Calculated properties

## AlRu3Y2 (P63/mmc)
DFT (PBEsol) results
theoretical band gap: 0.0 eV